Simulation summary

At the r²SCAN+rVV10 level, Er₃S₆Sc in P2₁/m, #11 shows a ΔHf of -2.37 eV/atom. According to DFT-HSE06, zircon-type scandium vanadate in I4₁/amd, #141 has a phonon thermal conductivity along a at room temperature from the BTE with HSE06 force constants of 3.57 W m⁻¹ K⁻¹, a HSE06-BTE κl ∥ b at room temperature of 3.57 W m⁻¹ K⁻¹, a κL along c at room temperature (HSE06, phonon BTE) of 3.50 W m⁻¹ K⁻¹, a phonon mean-free-path at a normalised accumulated thermal conductivity of 0.5 at room temperature (Peierls–Boltzmann equation, HSE06) of 2.6 nm, a mean lattice contribution to the thermal conductivity at room temperature with all elements monoisotopic (Boltzmann equation, HSE06) of 3.55 W m⁻¹ K⁻¹ and a Γ_4ph/Γ_total of heat-carrying modes (300 K, BTE, HSE06) of 15.5 %. At the Boltzmann equation in r²SCAN level, CdMg₂Te₅Zn₂ in C2, #5 (temperature: 300) shows a r2SCAN direction-averaged lattice thermal conductivity κL at room temperature of 6.4 W m⁻¹ K⁻¹, a smallest eigenvalue of the κL tensor at room temperature (r2SCAN-BTE) of 6.20 W m⁻¹ K⁻¹, a κL,max/κL,min at room temperature (r2SCAN, BTE) of 1.07, a mean relative phonon linewidth at room temperature (BTE, r2SCAN) of 1.08 % and a r2SCAN BTE coherent share of κ_lat at room temperature of 1.14 %. According to r²SCAN+rVV10, Ga₄GeS₄ in Pa-3, #205 (temperature: 500) has a largest eigenvalue of κ_lat (r2SCAN, phonon BTE, T = 500 K) of 5.01 W m⁻¹ K⁻¹, a direction-averaged phonon thermal conductivity of the isotopically pure crystal at 500 K from the Boltzmann transport equation with r2SCAN of 5.07 W m⁻¹ K⁻¹, a four-phonon contribution to the total scattering rate of heat-carrying phonons at 500 K (BTE, r2SCAN) of 6.5 %, a Λ at κ_cum/κL = 0.5 (r2SCAN phonon BTE, 500 K) of 164.4 nm, a r2SCAN-BTE κl ∥ a at 500 K of 5.01 W m⁻¹ K⁻¹ and a b-axis κl at T = 500 K obtained by solving the BTE with the r²SCAN functional of 5.01 W m⁻¹ K⁻¹. According to DFT-r2SCAN, GaZrSe in P4/nmm has a calculated density of 6.85 g/cm3, an E_hull (compound itself excluded from the hull) of 33 meV/atom, a cohesive energy (E_coh) of 4.77 eV/atom and an electronic density of states at the Fermi level N(EF) of 0.49 per eV per atom. At the DFT-r2SCAN level, IrO₆Sr₂Zn (101) in I4/m, #87 shows an E_vac − E_VBM of 4.38 eV. At the G0W0 with the Wannier-Mott model (from r²SCAN) level, olivine-type Mg₂Se₄Sn shows a lowest direct excitonic transition energy from G₀W₀ and the Bethe–Salpeter equation of 2.84 eV. According to HSE06, with r²SCAN's spin-orbit correction, strontium cerate in Pnma, #62 has a calculated band gap energy Eg of the photodiode material of 4.09 eV. According to r²SCAN+U, magnesium dimolybdate in Pa-3, #205 has a bulk elastic modulus of 31 GPa. At the r²SCAN's bands fitted to HSE06's (with spin-orbit coupling) level, Ag₂SiTe₄Zn in I-4, #82 shows an energy gap Eg of the band structure used, at the HSE06+SOC level of 1.33 eV. At the DFT-r2SCAN level, Co4Ru3 in I4/mmm (remark: the magnetic order is undecided) shows a highest magnetic moment on any atom of 2.00 Bohr magnetons, a saturation magnetic polarisation Js of 0.00 T, an abs(P(EF)) of 0.00 % and an energy of the lowest non-ferromagnetic order relative to the ferromagnetic state of -3 meV per magnetic atom. According to r²SCAN+rVV10, BaGePd₂ in Pmmn, #59 has a ΔHf of -0.70 eV/atom.